When an arsenic atom occupying a sulfur lattice site (AsS) (next to 3 Hf) in HfS2Se2Zr (P3m1, trigonal) (1-in-8 replacement) is calculated with PBE+D3(BJ) (remark: doubtful), the net spin moment of the cell is 0.311 μB and the largest spin moment on one atom is 0.061 μB. We ran DFT (PBE) on a neutral hydrogen-site vacancy (VH) (site 2 of 2) in lithium hydrosulfide (Pcca, orthorhombic) (48 atoms/cell) and found that its net spin moment of the cell is 1 μB and its largest spin moment on one atom is 0.408 μB. When an indium atom occupying a zinc lattice site (InZn) (site 5 of 6) in S5TeZn6 (Cm, monoclinic) (1-in-12 replacement) is calculated with DFT (PBE) (remark: doubtful: the moment doesn't fit the electron count, so bands are partly filled on this k-mesh), the net spin moment of the cell is 0.548 μB and the largest spin moment on one atom is 0.102 μB. When a neutral gallium-on-phosphorus antisite (GaP) (next to 3 Ga and 1 In) in GaInP2 (Pmn2_1, orthorhombic) (-2.25% biaxial strain in the (001) plane, 32-atom supercell) is calculated with DFT (LDA), the net spin moment of the cell is 0.000 μB and the largest spin moment on one atom is 0.000 μB.